When loss of the last ligand from Zn(N(CH3)2)* to form Zn* and N(CH3)2* on Mo(110) is calculated with optB88-vdW//rev-vdW-DF2 (remark: the same calculation in rev-vdW-DF2 missed its lab check; the saddle has no imaginary mode on a rigid slab; the barrier may be too low, as DFT didn't follow the whole path), the activation barrier from the adsorbed reactant is 0.03 eV.
When the gas-phase reaction PdCp2 + H2O → PdCp(OH) + CpH is calculated with PBE0-D3(BJ) (remark: a ground state's spin is unsure), the magnitude of the transition state's imaginary frequency is 762 cm-1, the O-H distance in the transition state (breaking bond) is 1.405 Å, the Pd-C distance in the transition state (breaking bond) is 3.213 Å, the C-H distance in the transition state (forming bond) is 1.252 Å and the Pd-O distance in the transition state (forming bond) is 2.088 Å.